Calculated properties

| compound | space group | case | theory | frequency ω at which the normalized cumulative κL of 100 nm grains reaches 50% [cm⁻¹] | frequency ω at which the normalized cumulative κL of 100 nm grains reaches 90% [cm⁻¹] |
|---|---|---|---|---|---|
| MgBe2Te3 | Cc | at 300 K | r2SCAN+rVV10 | 74 | 114 |
| MnZnTeO6 | P-31c, trigonal | T/K = 300 | r2SCAN+U | 95 | 343 |